DFT results

compound  space group  case  theory  remark  result
solid Zn(Et)2  -  molecular solid crystallizing in I41md, primitive cell containing 2 formula units  rev-vdW-DF2  -  crystal density 1.591 g/cc; lattice constant a 9.895 Å; lattice constant c 5.266 Å; Γ-point frequency of the lowest optical branch 39 cm⁻¹
P42/nmc-phase HfO2 whose cation sites are 3.12% Mg and whose O sites are 1.56% vacant, the vacancies compensating the dopant  -  epitaxial constraint: polar phase (111), biaxial strain -3%, orientation of lowest energy for this phase, 1 SQS, Hf31MgO63  r²SCAN+rVV10  the tetragonal cell is distorted, and is tetragonal only on average  theoretical density 10.086 g/cc; effective polar phonon frequency 318 cm⁻¹
cubic IrAl  Pm-3m, cubic  disorder due to antisite defects, long-range atomic order 0.91, ordered limit 1, random limit 0  DFT-PBEsol  a cell changed shape, which a film might not allow  calculated density 13.4 g/cc; volume change relative to the perfect crystal with the same number of lattice sites (uncertainty at least 0.5 percentage points) 1.3 %
wurtzite-structure GaN with 50% of its cation sites occupied by Y  -  stress-free, Ga24Y24N48 SQS supercell, one configuration  r²SCAN+rVV10  -  theoretical density 5.407 g/cc; effective polar optical phonon frequency in the plane normal to c 423 cm⁻¹; effective polar phonon frequency along c 350 cm⁻¹
hexagonal Ru  P6_3/mmc, hexagonal  randomly distributed substitutional Al on Ru sites, N_defects/N_sites = 12.0/100  DFT-PBEsol  -  calculated density 11.5 g/cc; volume change relative to the perfect crystal with the same number of lattice sites (uncertainty at least 0.5 percentage points) 0.7 %
solid Zr(C11H19NSi)Cl2 (C11H19NSi has SMILES CC(C)(C)[N-][Si](C)(C)c1ccc[cH-]1)  -  hypothetical P-1 molecular crystal with the packing of its Ti counterpart, primitive cell with Z = 2, disorder represented by an ordered model  rev-vdW-DF2  -  crystal density 1.548 g/cc
Hf0.5Zr0.5O2 (polar orthorhombic, No. 29) doped with La and Ta on 3.12% and 3.12% of the cation sites respectively  -  stress-free, Hf15Zr15LaTaO64 SQS supercell, one configuration  r²SCAN+rVV10  -  theoretical density 8.271 g/cc; effective polar phonon frequency 301 cm⁻¹
In-Nb co-doped m-ZrO2 (P21/c), 3.12 cat% In and 3.12 cat% Nb  -  stress-free, Zr30InNbO64 SQS supercell, one configuration  r²SCAN+rVV10  -  theoretical density 5.891 g/cc; effective polar phonon frequency 346 cm⁻¹
solid Zr(C11H19O4)2(NEt2)2 (C11H19O4 has SMILES CC(C)(C)OC(=O)C=C([O-])OC(C)(C)C)  -  hypothetical P-1 molecular crystal with the packing of its Hf counterpart, primitive cell with Z = 4, disorder represented by an ordered model  rev-vdW-DF2  -  crystal density 1.223 g/cc
(Zn, Si)-codoped w-GaN with Zn on 8.33% and Si on 8.33% of cation sites  -  (0001) film, εxx = εyy = +2%, single SQS cell (Ga40Zn4Si4N48)  r²SCAN+rVV10  -  theoretical density 5.768 g/cc; effective polar optical phonon frequency in the plane normal to c 517 cm⁻¹; effective polar phonon frequency along c 511 cm⁻¹
tetragonal (P42/nmc) ZrO2 with Sr on 3.12% of the cation sites and compensating vacancies on 1.56% of the O sites  -  clamped to the polar phase's (111) plane at -3% biaxial strain, in its own lowest orientation, one quasi-random Zr31SrO63 cell  r²SCAN+rVV10  the tetragonal cell is distorted, and is tetragonal only on average  theoretical density 5.914 g/cc; effective polar phonon frequency 188 cm⁻¹
monoclinic (P21/c) Hf0.5Zr0.5O2 with Al on 6.25% and Ce on 3.12% of cation sites and compensating vacancies on 1.56% of O sites  -  stress-free, Zr15Hf14Al2CeO63 SQS supercell, one configuration  r²SCAN+rVV10  -  theoretical density 7.635 g/cc; effective polar phonon frequency 339 cm⁻¹
P42/nmc-phase HfO2 whose cation sites are 6.25% Gd and whose O sites are 1.56% vacant, the vacancies compensating the dopant  -  epitaxial constraint: polar phase (111), biaxial strain +3%, orientation of lowest energy for this phase, 1 SQS, Hf30Gd2O63  r²SCAN+rVV10  the tetragonal cell is distorted, and is tetragonal only on average  theoretical density 10.128 g/cc; effective polar phonon frequency 252 cm⁻¹
P42/nmc-phase Hf0.5Zr0.5O2 whose cation sites are 6.25% Cr and whose O sites are 1.56% vacant, the vacancies compensating the dopant  -  stress-free, Hf15Zr15Cr2O63 SQS supercell, one configuration  r²SCAN+rVV10  the tetragonal cell is distorted, and is tetragonal only on average  theoretical density 8.017 g/cc; effective polar phonon frequency 234 cm⁻¹
wurtzite Ga0.75Sc0.25N with Gd on 8.33% of the cation sites  -  stress-free, one quasi-random Ga32Sc12Gd4N48 cell  r²SCAN+rVV10  -  theoretical density 5.630 g/cc; effective polar optical phonon frequency in the plane normal to c 521 cm⁻¹; effective polar phonon frequency along c 440 cm⁻¹
polar orthorhombic (Pca21) ZrO2 with N on 6.25% of the anion sites and compensating vacancies on 3.12% of the O sites  -  stress-free, Zr32O58N4 cell  r²SCAN+rVV10  the polar phase is strongly distorted; a more distorted form of the stress-free polar phase is lower  theoretical density 5.970 g/cc; effective polar phonon frequency 290 cm⁻¹
tetragonal (P42/nmc) ZrO2 doped with 6.25 at.% Ce (cation basis)  -  epitaxial constraint: polar phase (111), biaxial strain -1%, orientation of lowest energy for this phase, 1 SQS, Zr30Ce2O64  r²SCAN+rVV10  -  theoretical density 6.198 g/cc; effective polar phonon frequency 211 cm⁻¹
polar orthorhombic (Pca21) ZrO2 with uncompensated vacancies on 4.69% of the O sites  -  stress-free, Zr32O61 cell  r²SCAN+rVV10  -  theoretical density 5.998 g/cc; effective polar phonon frequency 315 cm⁻¹
tetragonal Al3Zr  I4/mmm, tetragonal  oxygen atoms inserted at random interstitial positions, Strukturbericht D023, 12.0 defects/100 lattice sites  DFT-PBEsol  -  calculated density 4.11 g/cc; volume change relative to the perfect crystal with the same number of lattice sites (uncertainty at least 0.5 percentage points) 6.3 %
(Zn, Si)-codoped w-GaN with Zn on 16.7% and Si on 16.7% of cation sites  -  stress-free, Ga32Zn8Si8N48 SQS supercell, one configuration  r²SCAN+rVV10  -  theoretical density 5.740 g/cc; effective polar optical phonon frequency in the plane normal to c 552 cm⁻¹; effective polar phonon frequency along c 534 cm⁻¹
a-Ta3N5  -  over 5 supercells of 112 atoms each  r²SCAN+rVV10  a learned potential made the glass  density 10.25 g/cm³
polar orthorhombic (Pca21) ZrO2 with Ga on 3.12% of the cation sites and Ta on 3.12% of the cation sites  -  stress-free, one quasi-random Zr30GaTaO64 cell  r²SCAN+rVV10  -  theoretical density 6.170 g/cc; effective polar phonon frequency 302 cm⁻¹
(Zn, Zr)-codoped w-AlN with Zn on 16.7% and Zr on 16.7% of cation sites  -  (0001) film, εxx = εyy = +1%, single SQS cell (Al32Zn8Zr8N48)  r²SCAN+rVV10  -  theoretical density 4.201 g/cc; effective polar optical phonon frequency in the plane normal to c 571 cm⁻¹; effective polar phonon frequency along c 454 cm⁻¹
hexagonal Pd2Si  P-62m, hexagonal  randomly distributed Pd vacancies, c = 3.2/100 per lattice site, or 5% relative to Pd sites only  DFT-PBEsol  -  calculated density 9.34 g/cc; volume change relative to the perfect crystal with the same number of lattice sites (uncertainty at least 0.5 percentage points) -1.4 %